DFT results

pristine β-Si₃N₄(0001), C atom (in C10H29N5Ta; bonded to 3 H and N; C-N 1.51 Å; one of 2 alike) of reacted Ta(NMe2)5 (split into C8H23N4Ta (on N and Si), H (on N) and C2H6N (on Si)), adsorption density 0.67 nm⁻² by r2SCAN ΔSCF on r2SCAN+rVV10 geometries (remark: its lab check passed, but had no case like this; the surface is metastable, as it has a lower form; other products may be lower) -> C 1s core-level binding energy (CLBE, from the surface's pre-adsorption vacuum level, aligned to one measured peak) 290.37 eV
Ru adatom (single) on Ru(0001), top layer Ru_3Sb in composition by transition-state theory on PBEsol (remark: not checked against measurements; functionals disagree on its spin; the added element's arrangement is assumed; the prefactor is assumed, and may be tenfold off) -> adatom-surface atom exchange rate per path at 25 °C 0.76 s⁻¹, adatom-surface atom exchange rate per path at 100 °C 250 s⁻¹, adatom-surface atom exchange rate per path at 250 °C 180000 s⁻¹, adatom-surface atom exchange rate per path at 400 °C 7.1e+06 s⁻¹
CH₃CCHNCH₃* → CH₃NCHCCH₂* + H* step on a θ-CuAl₂(101) slab with mixed Al/Cu termination by harmonic transition-state theory on optB88-vdW//rev-vdW-DF2 (remark: the same calculation in rev-vdW-DF2 missed its lab check on barriers; the surface itself rearranges) -> base-10 logarithm of the forward reaction rate constant in s⁻¹ at 200 °C 0.9, base-10 logarithm of the forward reaction rate constant in s⁻¹ at 300 °C 3.1, base-10 logarithm of the forward reaction rate constant in s⁻¹ at 400 °C 4.6
amorphous Si₂N₂O with surface concentrations [NH₂] = 1.7 nm⁻², [OH] = 3.4 nm⁻² and [NH] = 3.4 nm⁻², etch step (*NH)(*O)Si(OH)2 + H2O(g) → (*O)Si(OH)3 + *NH2 (H2O breaking the Si-N back bond; once the site has reacted with 1 H2O), Si center with bond distances of 1.62, 1.63 and 1.66 Å to O and 1.71 Å to N before reaction, 1.71 Å bond cleaved, 1.18 nm² simulation cell by rev-vdW-DF2//r2SCAN+rVV10 (remark: r2SCAN+rVV10 missed its lab check on barriers; its edge-sharing tetrahedra may be unusually reactive; one patch of a glass that a learned potential made; one site of one small amorphous model; the surface is metastable, as it has a lower form) -> E_a (from the adsorbed state) 2.02 eV, energy of the transition state with respect to the infinitely separated reactants 1.29 eV, reverse barrier 0.43 eV